Computed values

Formula  Space group  System  Functional  Remark  Result
amorphous 1:3:6 indium-gallium-zinc oxide  -  O vacancy (charge +1; the missing O was bonded to 3 In and 1 Zn; nearest metals In at 2.3 Å, Zn at 2.5 Å, In at 2.5 Å, In at 2.6 Å and In at 3.0 Å)  HSE06  not checked against measurements; a learned potential made the glass; it may ionize in a larger cell  energy with respect to the mean of the two adjacent charge states (positive means this state is never stable) 0.30 eV
adsorbed CF3CHO on Ir(211)  -  -  rev-vdW-DF2  this method missed its lab check  adsorbate binding energy (negative = attractive) -1.89 eV; E_form using H2O, CH4, HF and H2 gases as references 2.91 eV
clean RuAl(110)  -  C atom (in C11H22HfN3; bonded to H and 2 C, and to Al and Ru of the surface) of reacted HfCp(NMe2)3 (split into C11H22HfN3 (on Al and Ru) and H (on Ru)), coverage 1.00 per nm²  PBEsol ΔSCF on r2SCAN+rVV10 geometries  not checked against measurements; other products may be lower  core-level C 1s binding-energy shift (relative to C bonded to H, 2 C and Hf in gaseous HfCp(NMe2)3, after adding the adsorbate-free surface's work function) -0.62 eV
the aqueous cleavage of the Si-O bond of SiF3-OSiH3 (a cluster model of SiO2) by water (helped by NH3)  -  3 further explicit waters, etchant at 1 mol/L, associative path  ωB97M-V/SMD//B3LYP-D4  this method missed its lab check  Gibbs free energy change from the separated reactants to the fourth intermediate (an adduct) at 25 °C 3.6 kJ/mol; Gibbs energy ΔG of the post-reactive complex relative to the reactants at infinite separation (25 °C) -30.9 kJ/mol
amorphous SiO2 with 4.1 OH/nm²  -  reaction AcOH → OAc* + H* (by O-H scission, opening one of the surface's Si-O bonds; AcOH = acetic acid), 1.45 nm² cell, gas at 10 Pa  transition-state theory on rev-vdW-DF2//r2SCAN+rVV10  this method missed its lab check on sticking probabilities; a lower path may exist; one patch of a glass that a learned potential made; the slab has a lower form; with estimated vibrations  log10[k(250 °C)/s⁻¹] for the adsorbed precursor state reacting -1.5
aqueous Si–N hydrolysis of the Si(NHSiH3)3-NH2 cluster model of SiN_x with water as the attacking species  -  3 further explicit waters, in pure water, associative path  ωB97M-V/SMD//B3LYP-D4  this method missed its lab check; in ωB97M-V/SMD it lies below a neighboring minimum, so is no barrier from that side  ΔG‡(TS2) with respect to the separated reactants for Si–N bond scission at 25 °C 1.7 kJ/mol
the reaction Ta(CH3C(CH2)(CH3)N)* → Ta* + CH3C(CH2)(CH3)N* on N-terminated ε-TaN(10-11)  -  -  r2SCAN+rVV10//rev-vdW-DF2  the same calculation in rev-vdW-DF2 missed its lab check  forward activation barrier from the adsorbed reactant 1.20 eV
rutile TiO2 with 1 Ca for Ti and 1 O vacancy in 16 formula units  -  lowest arrangement found, stress-free, space group Fmm2, the ideal rutile cell's axes a ≤ b  r2SCAN+rVV10  not checked against measurements; the rutile cell can't hold a distortion that may lower it  cell parameter a 4.611 Å; lattice constant b 4.611 Å; unit cell parameter c 3.009 Å; V_cell/Z 31.98 Å3; max. cell-angle deviation from 90° 1.6 degrees
borosilicate glass with four B to 15 Si (modelled as Si30B8O72)  -  one Ar atom, at one cell's lowest site, centred 3.02 Å from the nearest atom of the undisturbed glass, closest contact Ar to O 3.20 Å  PBE0-D3(BJ) on r2SCAN+rVV10 geometries  not checked against measurements; the glass is a bond-switching model  E(host + dissolved gas) − E(host) − E(free gas) -0.20 eV
IrAl  No. 221  isolated 1.12 nm thick (111) slab, 13 atomic layers, both faces Al-terminated  RPBE on rescaled r2SCAN geometries  not checked against measurements  per-atom excess energy E_exc vs. bulk (0 K, extra atoms vs. Al metal) 0.186 eV per atom; excess energy per unit nominal surface area at 0 K with metallic aluminum as the reference for surplus atoms 1.21 J/m²
H-covered Ru(0001) (θ = 1 ML, fcc sites)  -  C atom (bonded to H, C and N; one of 2 alike) of intact adsorbed 1,3-dimethylimidazol-2-ylidene, coverage 0.99 per nm²  RPBE ΔSCF on r2SCAN+rVV10 geometries  its lab check passed, but had no case like this; at best metastable, as a reacted form is lower; the hole is probably overscreened in this small cell; a charge-transfer final state, so the main line may lie higher  C 1s core-level binding energy relative to E_F (calibrated against one experimental peak) 285.87 eV
monoclinic Ga2O3  -  oxygen-site arsenic, threefold (two tetrahedral Ga neighbors) O site, charge -1, As relaxed off the site, no free-carrier scattering, 1e20 defects/cm³  HSE06 (partly with r2SCAN force constants) + T-matrix and Boltzmann transport  the same calculation in r2SCAN missed its lab check on dopants that give free carriers; the defect's scattering is probably a little low; the longest shear waves are probably too slow  mean defect-induced phonon scattering rate at 1 THz 1.8 ns⁻¹
MoClBr⁻ formation by electron attachment to gas-phase MoClBr2 with loss of a neutral bromine atom  -  -  CCSD(T)//ωB97X-D3(BJ)  not checked against measurements  thermochemical onset at 0 K 0.73 eV
porous organosilicate glass (SiCOH) with a CH3:Si ratio of 2:3 (Si27C18O45H54 model)  -  one Ne atom, at one cell's lowest site, centred 2.69 Å from the nearest atom of the undisturbed glass, closest contact Ne to H 2.75 Å, at rest  r2SCAN+rVV10  the glass is a bond-switching model  rigid-host harmonic ω_max of the guest 60 cm^-1; harmonic vibrational frequency of the guest's 2nd highest mode with the glass atoms frozen 30 cm^-1; 3rd highest harmonic frequency of the guest (host atoms fixed) 30 cm^-1
amorphous-phase InGaZnO4  -  O atom (neighbours Zn at 1.98 Å (which has 4 O), In at 2.19 Å (6 O), In at 2.23 Å (5 O), In at 2.24 Å (6 O); 2.63 Å from the defect) at an O vacancy holding one H (charge +1; as H on metal; the missing O was bonded to 2 In and 2 Zn; nearest metals Zn at 1.9 Å, In at 2.0 Å, In at 2.4 Å, Zn at 2.5 Å and Zn at 3.8 Å)  HSE06 ΔSCF on r2SCAN geometries  not checked against measurements; a learned potential made the glass; without the cell's charged background, about 0.2 eV higher per unit of positive charge  XPS chemical shift ΔE_b of the O 1s level relative to its mean in the defect-free film -0.14 eV
Ti(C2H4)I3 adsorbed on Al-terminated γ-TiAl(110)  -  -  rev-vdW-DF2  some starts fell apart, so it may be short-lived  net QTAIM charge on the adsorbate -2.08 e; ΔΦ upon adsorption (1 adsorbate per 1.37 nm²) 0.24 eV; largest harmonic frequency of the adsorbed species 2982 cm^-1